Calculations on neutral Cu in an interstitial position (Cu_i) in grattarolaite (Fe3O7P) (33-atom cell) with PBEsol (remark: not the ground state) yield a total magnetic moment per cell of 44 Bohr magnetons and a largest local magnetic moment (spin contribution) of 4.019 Bohr magnetons.
As measured, ZnCO3 (R-3c) has a = 4.656, c = 15.027 Å (smithsonite). With r2SCAN, we obtain for smithsonite (zinc(II) carbonate) [R-3c] an a-axis length of 4.650 Å and a c lattice constant of 14.96 Å.